| Formula | Case | Functional | Remark | Passivation reaction energy (negative if exothermic) exchanging atoms with O2 molecules and H2 molecules (Fermi level at mid-gap of 4H-SiC) [eV] | Passivation ΔE (exothermic negative) for reaction with H2O giving off 1/2 H2, Fermi level at gap center of 4H-SiC [eV] |
|---|---|---|---|---|---|
| O dangling bond (backed by one Si) with added OH near the interface of SiO2 on the polar faces of 4H-SiC | 3.3 Å into the amorphous SiO2 from interface 1, the Si face, (0001), of 4H-SiC against SiO2 | HISS | one site in one model; the site was built around H, so may be tight; a lower structure may be missing; not checked against measurements | -1.44 | 1.31 |